Calculated properties

1. orthorhombic Zr3Zn (Pmm2): GGA-PBEsol (remark: doubtful: the average over energy may be far from the value at the Fermi level itself, and can even change the other way) density of states within about 0.2 eV of the Fermi level 1.040 states/eV per atom
2. Mg2ScPd3 (P4/mmm), +3% uniaxial strain along [110]: GGA-PBEsol density of states within about 0.2 eV of the Fermi level 0.387 states/eV per atom, uniaxial stress, positive in tension 2.930 GPa
3. CoPdO2 delafossite, +1.2% isotropic strain within the (0001) plane: r²SCAN density of states within about 0.2 eV of the Fermi level 0.126 states/eV per atom, energy relative to the unstrained cell 3.728 meV/atom, mean in-plane stress, positive in tension 4.742 GPa
4. rhombohedral Al3CoTa2 (R-3m), under an applied pressure of 5 GPa: r²SCAN density of states within about 0.2 eV of the Fermi level 0.731 states/eV per atom, Drude plasma energy (mean over directions) 3.475 eV, Drude plasma energy (in the basal plane) 3.371 eV, resistivity times mean free path, ρλ (mean over directions) 13.83 10⁻¹⁶ Ω m², resistivity times mean free path, ρλ (in the basal plane) 14.72 10⁻¹⁶ Ω m², resistivity times mean free path, ρλ (along c) 12.33 10⁻¹⁶ Ω m²
5. tetragonal CuTiZr2 (P4/mmm): HSE density of states within about 0.2 eV of the Fermi level 0.507 states/eV per atom, mean Fermi velocity 3.634 10⁵ m/s
6. hexagonal AlNbZrC (P6_3mc): AM05 density of states within about 0.2 eV of the Fermi level 0.334 states/eV per atom
7. orthorhombic ZnNiSc2Si2 (Pmm2): HISS density of states within about 0.2 eV of the Fermi level 0.362 states/eV per atom
8. tetragonal PdPtSi4 (P4/mmm), under an applied pressure of 10 GPa: r²SCAN density of states within about 0.2 eV of the Fermi level 0.198 states/eV per atom
9. monoclinic Ca2N2F (C2/c), +2% isotropic strain within the (001) plane: r²SCAN density of states within about 0.2 eV of the Fermi level 0.260 states/eV per atom, energy relative to the unstrained cell 4.509 meV/atom, mean in-plane stress, positive in tension 2.362 GPa
10. ZrAl2 (P6/mmm): WC+SOC density of states within about 0.2 eV of the Fermi level 0.406 states/eV per atom
11. CdI2-type VTe2, [1-100]–[11-20] shear strain: +2.25%: LDA density of states within about 0.2 eV of the Fermi level 0.869 states/eV per atom, mean Fermi velocity 2.480 10⁵ m/s, spin polarisation near the Fermi level 8.46 %, largest spin moment on one atom 0.689 μB
12. HfFe5 (F-43m): HSE density of states within about 0.2 eV of the Fermi level 0.190 states/eV per atom, spin polarisation near the Fermi level 33.62 %, shear modulus (Hill average) 86.32 GPa, Young's modulus (Hill average) 218.0 GPa, elastic constant C11 260.4 GPa, elastic constant C12 99.34 GPa
13. rhombohedral ordered Ge0.5Si3.5C (R3m), under an applied pressure of 2 GPa: r²SCAN density of states within about 0.2 eV of the Fermi level 0.074 states/eV per atom
14. orthorhombic Ni2Fe3MnGe2 (Fmmm): LDA density of states within about 0.2 eV of the Fermi level 0.610 states/eV per atom, spin polarisation near the Fermi level -29.54 %, largest spin moment on one atom 2.477 μB
15. tetragonal W3V (P4/mmm): GGA-PBEsol density of states within about 0.2 eV of the Fermi level 0.388 states/eV per atom, mean Fermi velocity 7.207 10⁵ m/s, shear modulus (Hill average) 133.3 GPa, Young's modulus (Hill average) 347.6 GPa, Drude plasma energy (mean over directions) 6.726 eV, Drude plasma energy (in the basal plane) 6.662 eV
16. rhombohedral Cu3NiMg2 (R-3m): LDA density of states within about 0.2 eV of the Fermi level 0.341 states/eV per atom
17. tetragonal TaTi2Sb (P4/mmm): rSCAN density of states within about 0.2 eV of the Fermi level 0.697 states/eV per atom, mean Fermi velocity 3.515 10⁵ m/s
18. trigonal LuMg2As2 (P-3m1): r²SCAN density of states within about 0.2 eV of the Fermi level 0.301 states/eV per atom, shear modulus (Hill average) 39.96 GPa, Young's modulus (Hill average) 101.3 GPa, elastic constant C11 114.8 GPa, elastic constant C12 53.69 GPa, elastic constant C13 49.10 GPa
19. Ti3Pt2Ga (P4/mmm): r2SCAN+SOC density of states within about 0.2 eV of the Fermi level 0.975 states/eV per atom
20. rhombohedral TaO (R-3m), under an applied pressure of 16 GPa: HISS density of states within about 0.2 eV of the Fermi level 0.326 states/eV per atom, mean Fermi velocity 10.18 10⁵ m/s
21. cubic ZnPdRhY (F-43m): WC density of states within about 0.2 eV of the Fermi level 0.528 states/eV per atom, mean Fermi velocity 4.267 10⁵ m/s
22. tetragonal CuAuTi4 (P4/mmm): HISS density of states within about 0.2 eV of the Fermi level 0.275 states/eV per atom
23. orthorhombic PtAu2 (Immm), lattice fixed to that of Rh2Pt: HISS density of states within about 0.2 eV of the Fermi level 0.237 states/eV per atom, mean Fermi velocity 12.72 10⁵ m/s
24. CoPtH6 (R-3): HSE density of states within about 0.2 eV of the Fermi level 0.062 states/eV per atom, spin polarisation near the Fermi level 100 %, shear modulus (Hill average) 33.31 GPa, Young's modulus (Hill average) 81.43 GPa, elastic constant C11 88.80 GPa, elastic constant C12 17.16 GPa
25. trigonal Zn3Pd2 (P-3m1): rMS-RPBEl density of states within about 0.2 eV of the Fermi level 0.374 states/eV per atom
26. tetragonal NiCuSrP2 (I-4m2): HSE12s+SOC density of states within about 0.2 eV of the Fermi level 0.222 states/eV per atom
27. hexagonal MgB2: GGA-PBEsol density of states within about 0.2 eV of the Fermi level 0.232 states/eV per atom, mean Fermi velocity 8.435 10⁵ m/s
28. tetragonal Pt3Ta2 (I4/mmm): SCAN+rVV10 density of states within about 0.2 eV of the Fermi level 0.702 states/eV per atom
29. tetragonal Ir3Ti5 (P4/mmm): SCAN+rVV10 density of states within about 0.2 eV of the Fermi level 0.579 states/eV per atom
30. BaSrPtGa (R3m): HSE density of states within about 0.2 eV of the Fermi level 0.809 states/eV per atom, mean Fermi velocity 3.435 10⁵ m/s
31. triclinic LiSe8 (P-1): r2SCAN+D3(BJ) density of states within about 0.2 eV of the Fermi level 0.218 states/eV per atom, shear modulus (Hill average) 6.74 GPa, Young's modulus (Hill average) 17.51 GPa, Poisson's ratio (Hill average) 0.299
32. orthorhombic NiIrGeSi (Pmc2_1): GGA-PBEsol density of states within about 0.2 eV of the Fermi level 0.343 states/eV per atom, shear modulus (Hill average) 77.34 GPa, Young's modulus (Hill average) 204.2 GPa, Poisson's ratio (Hill average) 0.320, longitudinal speed of sound in a polycrystal 5.232 km/s, transverse speed of sound in a polycrystal 2.692 km/s